At the rev-vdW-DF2 level, 2L ZnBr₂ (CdI₂-type) in antiparallel AbC AcB stacking (stacking written from the bottom layer up, anion sites capitalized) (remark: not checked against measurements) shows a valence band maximum relative to the vacuum above of -7.119 eV and a conduction band minimum relative to the vacuum above of -3.890 eV.

According to PBEsol with spin-orbit coupling, a single layer of NbOI₂-type TiOF₂ (initialized with a polar distortion and relaxed) (remark: not checked against measurements; the polar form is unstable; another form is lower than the polar one) has a valence band maximum relative to the vacuum above (at Γ) of -8.051 eV and a conduction band minimum relative to the vacuum above (at Γ) of -5.112 eV.

According to r2SCAN+rVV10, a bilayer of H-MoSeTe (Te-Mo-Se from the bottom) on H-MoSeTe (Se-Mo-Te from the bottom) in AbA BaB stacking (stacking written from the bottom layer up, anion sites capitalized) (remark: not checked against measurements) has a valence band maximum relative to the vacuum above (at K) of -5.700 eV, a share of the valence band maximum on layer 1 from the bottom of 50 %, a share of the valence band maximum on layer 2 from the bottom of 50 %, a conduction band minimum relative to the vacuum above (at 0.58 of the way from Γ to K) of -4.451 eV, a share of the conduction band minimum on layer 1 from the bottom of 50 % and a share of the conduction band minimum on layer 2 from the bottom of 50 %.

According to LDA, a bilayer of GaSe-type GaInS2 (S-In-Ga-S from the bottom) on SnSe2 in AbC BaaB stacking (stacking written from the bottom layer up, anion sites capitalized, lattice mismatch fully accommodated by strain) (remark: not checked against measurements) has a valence band maximum relative to the vacuum above of -5.686 eV and a conduction band minimum relative to the vacuum above of -5.137 eV.

According to LDA, a bilayer of WSiGeN4 (N-Ge-N-W-N-Si-N from the bottom) on WSiGeN4 (N-Si-N-W-N-Ge-N from the bottom) in AbBcBbA CbBaBbC stacking (stacking written from the bottom layer up, anion sites capitalized) (remark: not checked against measurements) has a valence band maximum relative to the vacuum above of -5.088 eV and a conduction band minimum relative to the vacuum above of -3.541 eV.

According to rev-vdW-DF2 with spin-orbit coupling, bilayer GaSe (parallel, AbbA BccB stacking) (biaxial strain ε = +2%, site order: bottom to top, uppercase = anion) (remark: not checked against measurements) has a valence band maximum relative to the vacuum above (at 0.18 of the way from Γ to K) of -5.594 eV, a share of the valence band maximum on layer 1 from the bottom of 49 %, a share of the valence band maximum on layer 2 from the bottom of 51 %, a conduction band minimum relative to the vacuum above (at Γ) of -4.647 eV, a share of the conduction band minimum on layer 1 from the bottom of 49 % and a share of the conduction band minimum on layer 2 from the bottom of 51 %.

According to LDA, 4L GaS (AbbA/BaaB/AccA/CaaC) (stacking written from the bottom layer up, anion sites capitalized) (remark: not checked against measurements) has a valence band maximum relative to the vacuum above of -5.832 eV and a conduction band minimum relative to the vacuum above of -4.217 eV.

According to HSE06 on r2SCAN+rVV10 geometries, a bilayer of SnSSe (Se-Sn-S from the bottom) on HfSe₂ in AbC BaC stacking (stacking written from the bottom layer up, anion sites capitalized, lattice mismatch fully accommodated by strain) (remark: not checked against measurements) has a valence band maximum relative to the vacuum above (at Γ) of -6.441 eV, a share of the valence band maximum on layer 1 from the bottom of 99 %, a share of the valence band maximum on layer 2 from the bottom of 1 %, a conduction band minimum relative to the vacuum above (at M) of -5.313 eV, a share of the conduction band minimum on layer 1 from the bottom of 58 % and a share of the conduction band minimum on layer 2 from the bottom of 42 %.